Calculated properties

zinc-blende GaN in F-43m, #216, (001) plane strained biaxially by +1.5% by r2SCAN+D4 → static dielectric constant 10.0; vs experiment: unstrained GaN (zincblende, F-43m): static permittivity 9.4 (300 K)